With r²SCAN, we obtain for Ni3CuZn4 (space group P4/mmm) a calculated band gap Eg of 0.00 eV. Calculations on beta-gallium(II) sulfide with HSE06 yield a calculated band gap Eg of 2.56 eV. As measured, GaS (P63/mmc) has a band gap of 2.5 eV. With r²SCAN, we obtain for C2GdKO6 (space group C2/c, no. 15) a calculated band gap Eg of 3.94 eV. Calculations on Pt6ScZr (space group P6_3/mmc, no. 194) with r²SCAN yield a calculated band gap Eg of 0.00 eV. Calculations on Ir2SnTeTi2 (space group I-42d, no. 122) with DD-r²SCANH with spin-orbit coupling yield a calculated band gap Eg of 1.25 eV. Calculations on Au4Pd3Pt5 (space group P4/mmm, no. 123) with r²SCAN yield a calculated band gap Eg of 0.00 eV. With HSE06, we obtain for Al3La5O18Ti3 (space group P3, no. 143) a calculated band gap Eg of 4.27 eV. Calculations on (CH4)(S8) (space group P4/n) with HSE06 yield a calculated band gap Eg of 3.33 eV.